CsPH2 (space group P21) by G₀W₀@r²SCAN → computed direct–fundamental quasiparticle gap difference (G₀W₀, electron–hole interaction neglected) 0.13 eV
Cs3Er2Sb3 (space group Cmcm) by G₀W₀@r²SCAN (remark: 4f levels left out) → computed direct–fundamental quasiparticle gap difference (G₀W₀, electron–hole interaction neglected) 0.05 eV
BaBiIO2 (space group Cmcm) by G₀W₀@r²SCAN → computed direct–fundamental quasiparticle gap difference (G₀W₀, electron–hole interaction neglected) 0.26 eV
CsK2Ho(PO4)2 (space group P-3m1) by G₀W₀@r²SCAN (remark: 4f levels left out) → computed direct–fundamental quasiparticle gap difference (G₀W₀, electron–hole interaction neglected) 0.16 eV
AsCaRb (space group P4/nmm) by G₀W₀@r²SCAN → computed direct–fundamental quasiparticle gap difference (G₀W₀, electron–hole interaction neglected) 0.16 eV
ilmenite-type MgO3Ti by G₀W₀@r²SCAN → computed direct–fundamental quasiparticle gap difference (G₀W₀, electron–hole interaction neglected) 0.02 eV
anti-Ruddlesden-Popper OP2Sr4 by G₀W₀@r²SCAN → computed direct–fundamental quasiparticle gap difference (G₀W₀, electron–hole interaction neglected) 0.07 eV
GeH3Rb (space group Pnma) by G₀W₀@r²SCAN → computed direct–fundamental quasiparticle gap difference (G₀W₀, electron–hole interaction neglected) 0.00 eV
Be2O8P2Sr (space group P-3) by G₀W₀@r²SCAN → computed direct–fundamental quasiparticle gap difference (G₀W₀, electron–hole interaction neglected) 0.22 eV
Cs3S4Ta (space group Cmc2_1) by G₀W₀@r²SCAN → computed direct–fundamental quasiparticle gap difference (G₀W₀, electron–hole interaction neglected) 0.02 eV
B2BaO4 (space group P2_1/c) by G₀W₀@r²SCAN → computed direct–fundamental quasiparticle gap difference (G₀W₀, electron–hole interaction neglected) 0.06 eV
LiLuO6Si2 (space group C2/c) by G₀W₀@r²SCAN → computed direct–fundamental quasiparticle gap difference (G₀W₀, electron–hole interaction neglected) 0.00 eV
O3Rb2Sn2 (space group I2_13) by G₀W₀@r²SCAN → computed direct–fundamental quasiparticle gap difference (G₀W₀, electron–hole interaction neglected) 0.04 eV
Ca2N5PW (space group Pmc2_1) by G₀W₀@r²SCAN → computed direct–fundamental quasiparticle gap difference (G₀W₀, electron–hole interaction neglected) 0.04 eV
AlH6K2Li (space group R-3m) by G₀W₀@r²SCAN → computed direct–fundamental quasiparticle gap difference (G₀W₀, electron–hole interaction neglected) 0.34 eV
BaMgS2 (space group Cmcm) by G₀W₀@r²SCAN → computed direct–fundamental quasiparticle gap difference (G₀W₀, electron–hole interaction neglected) 0.14 eV
LaNaO2 (space group I4_1/amd) by G₀W₀@r²SCAN → computed direct–fundamental quasiparticle gap difference (G₀W₀, electron–hole interaction neglected) 0.00 eV
BiCaK (space group P4/nmm) by G₀W₀@r²SCAN → computed direct–fundamental quasiparticle gap difference (G₀W₀, electron–hole interaction neglected) 0.12 eV
double perovskite AgBr6Cs2In (space group Fm-3m) by G₀W₀@r²SCAN → computed direct–fundamental quasiparticle gap difference (G₀W₀, electron–hole interaction neglected) 0.00 eV
Na7NbSe8Si (space group P1) by G₀W₀@r²SCAN → computed direct–fundamental quasiparticle gap difference (G₀W₀, electron–hole interaction neglected) 0.02 eV
cristobalite-like BO4P by G₀W₀@r²SCAN → computed direct–fundamental quasiparticle gap difference (G₀W₀, electron–hole interaction neglected) 0.26 eV
MoNaO6V (space group Cm) by G₀W₀@r²SCAN → computed direct–fundamental quasiparticle gap difference (G₀W₀, electron–hole interaction neglected) 0.03 eV
B2KNbO6 (space group R-3) by G₀W₀@r²SCAN → computed direct–fundamental quasiparticle gap difference (G₀W₀, electron–hole interaction neglected) 0.00 eV
Cl3HSi (space group P6_3) by G₀W₀@r²SCAN → computed direct–fundamental quasiparticle gap difference (G₀W₀, electron–hole interaction neglected) 0.08 eV
O23S6Sc4 (space group P1) by G₀W₀@r²SCAN → computed direct–fundamental quasiparticle gap difference (G₀W₀, electron–hole interaction neglected) 0.02 eV
K2MgGeS4 (space group I-42m) by G₀W₀@r²SCAN → computed direct–fundamental quasiparticle gap difference (G₀W₀, electron–hole interaction neglected) 0.00 eV
SrBPO5 (space group P3121) by G₀W₀@r²SCAN → computed direct–fundamental quasiparticle gap difference (G₀W₀, electron–hole interaction neglected) 0.00 eV
HfK2S3 (space group C2/m) by G₀W₀@r²SCAN → computed direct–fundamental quasiparticle gap difference (G₀W₀, electron–hole interaction neglected) 0.09 eV
orthorhombic CaTiO3 (space group Pnma) by G₀W₀@r²SCAN → computed direct–fundamental quasiparticle gap difference (G₀W₀, electron–hole interaction neglected) 0.00 eV
alpha-BiB3O6 (space group C2) by G₀W₀@r²SCAN → computed direct–fundamental quasiparticle gap difference (G₀W₀, electron–hole interaction neglected) 0.62 eV
BeSiO3 (space group Aem2) by G₀W₀@r²SCAN → computed direct–fundamental quasiparticle gap difference (G₀W₀, electron–hole interaction neglected) 0.20 eV
monoclinic MoO4Rb2 by G₀W₀@r²SCAN → computed direct–fundamental quasiparticle gap difference (G₀W₀, electron–hole interaction neglected) 0.16 eV